Calculated properties

compound & space group & method & remark & V/N [Å^3/atom] \\
\hline
Co₄Ga & I4/m & DFT (r2SCAN) & doubtful & 11.5 \\
AlVNb2O8 & Cm & hybrid DFT (HSE06) & - & 12.2 \\
CaPd4In2 & I4/mcm & DFT (r2SCAN) & - & 19.7 \\
OsAl2 & I4/mmm & DFT-PBEsol & - & 13.8 \\
K₂SBrCl₅ & I4mm & DFT-PBEsol & - & 25.8 \\
YNiSiN & P4/nmm & DFT (r2SCAN) & - & 13.5 \\
Cd₂HfSnO₆ & P2₁/c & DFT (r2SCAN) & - & 12.3 \\
Cd₂HgO₃ & R3̄m & DFT-PBEsol & - & 14.9 \\